First-principles data

With r2SCAN+D3(BJ), we obtain for Se3S [C2, monoclinic] (C2 order with 0% unlike pairs) a mean atomic volume of 28.3 Å^3/atom. Calculations on ScSiSe3 [R-3] with SevenNet-0+D3(BJ) (machine-learned potential) yield a formation energy per atom of -1.10 eV atom⁻¹.